Simulation summary

Task: estimate the HSE06 result for In_Au (q = 0) (site 1 of 5) in Au12CuIn3 in P4/mmm (32-atom supercell) (remark: doubtful).
Answer: density of states within about 0.4 eV of the Fermi level 0.295 states/eV per atom

Task: estimate the HSE06 result for LaPdSi in P6_3/mmc.
Answer: density of states within about 0.4 eV of the Fermi level 0.562 states/eV per atom

Task: estimate the r2SCAN result for In4Ga2P3Sb3 in P1.
Answer: density of states within about 0.4 eV of the Fermi level 0.045 states/eV per atom

Q: What does HSE06 give for Ca2CuAu in Cmmm?
A: The density of states within about 0.4 eV of the Fermi level is 0.570 states/eV per atom, the shear modulus (Hill average) is 17.83 GPa, the Young's modulus (Hill average) is 46.63 GPa, the Poisson's ratio (Hill average) is 0.307, the longitudinal speed of sound in a polycrystal is 3.293 km/s and the transverse speed of sound in a polycrystal is 1.736 km/s.

Q: What does LDA give for NbW2MoS8 in Pmm2?
A: The density of states within about 0.4 eV of the Fermi level is 0.300 states/eV per atom.

Task: estimate the r2SCAN result for MgNi2O4 in C2/m.
Answer: density of states within about 0.4 eV of the Fermi level 0.203 states/eV per atom, spin polarisation near the Fermi level 99.95 % and largest spin moment on one atom 0.914 μB

Task: estimate the r2SCAN+SOC result for Pd_Ag (q = 0) in Pd6AuAg in P4/mmm (32-atom supercell).
Answer: density of states within about 0.4 eV of the Fermi level 1.273 states/eV per atom

Q: What does vdW-DF3-opt2 give for Sr_Y in CaYIr4 in F-43m (1 of 4 replaced)?
A: The density of states within about 0.4 eV of the Fermi level is 0.792 states/eV per atom.

Q: What does r2SCAN give for V_Si (q = 0) (12-fold site) in Ti2MoC2Si in P3m1 (48-atom supercell)?
A: The density of states within about 0.4 eV of the Fermi level is 0.421 states/eV per atom.

Task: estimate the HSE06 result for V_S (q = 0) in ordered Hf2Se0.5S0.5 in P-6m2 (24-atom supercell).
Answer: density of states within about 0.4 eV of the Fermi level 0.403 states/eV per atom

Q: What does vdW-DF3-opt2 give for W_Ta (next to 3 Mo and 11 Ta) in Ta6Mo in R-3m (1 of 24 replaced)?
A: The density of states within about 0.4 eV of the Fermi level is 1.156 states/eV per atom.

Task: estimate the r2SCAN+SOC result for H_i (q = 0) in Ba3Cu3Si2 in R-3m (32-atom supercell).
Answer: density of states within about 0.4 eV of the Fermi level 0.366 states/eV per atom

Q: What does r2SCAN give for Ta4AlC3 MAX phase?
A: The density of states within about 0.4 eV of the Fermi level is 0.306 states/eV per atom.

Q: What does PBEsol give for a neutral Ru vacancy in RuPtNi2Al4 in P4mm (32-atom cell)?
A: The density of states within about 0.4 eV of the Fermi level is 0.415 states/eV per atom.

Q: What does HSE12s give for Ag_Rh (next to 2 Rh and 6 Sn) in Rh3Sn4 in R-3m (1 of 12 replaced)?
A: The density of states within about 0.4 eV of the Fermi level is 0.317 states/eV per atom.

Task: estimate the PBEsol result for Sr2Ga2Al in C2/m.
Answer: density of states within about 0.4 eV of the Fermi level 0.525 states/eV per atom

Task: estimate the PBEsol result for V_Ba (q = 0) in BaY3Ru in P6_3/mmc (30-atom supercell).
Answer: density of states within about 0.4 eV of the Fermi level 0.964 states/eV per atom

Q: What does vdW-DF-cx give for Zr2Si in I4/mcm?
A: The density of states within about 0.4 eV of the Fermi level is 0.609 states/eV per atom.

Task: estimate the PBEsol result for CoAl6Si2 in P-62m.
Answer: density of states within about 0.4 eV of the Fermi level 0.253 states/eV per atom, shear modulus (Hill average) 68.04 GPa, Young's modulus (Hill average) 168.1 GPa, elastic constant C11 209.4 GPa, elastic constant C12 70.28 GPa and elastic constant C13 54.43 GPa

Task: estimate the PBEsol+SOC result for PuNiC2 in Amm2 (remark: doubtful: the average over energy may be far from the value at the Fermi level itself, and can even change the other way).
Answer: density of states within about 0.4 eV of the Fermi level 1.354 states/eV per atom

Task: estimate the r2SCAN result for Pt_Ir (next to 8 Ir and 4 Ni) in Ir3Ni4 in I4/mmm (1 of 15 replaced).
Answer: density of states within about 0.4 eV of the Fermi level 1.433 states/eV per atom

Q: What does r2SCAN+SOC give for Hf_Sc in ScAu2AgGa2 in P-3m1 (1 of 6 replaced)?
A: The density of states within about 0.4 eV of the Fermi level is 0.422 states/eV per atom.

Q: What does PBEsol give for ordered CaPdSn1.5Ge0.5 in Cm?
A: The density of states within about 0.4 eV of the Fermi level is 0.361 states/eV per atom and the energy of mixing from CaPdSn2 and CaPdGe2 in the Cmcm structure is 10.72 meV/atom.

Task: estimate the HSE06 result for HfZrAsP in P-3m1.
Answer: density of states within about 0.4 eV of the Fermi level 0.212 states/eV per atom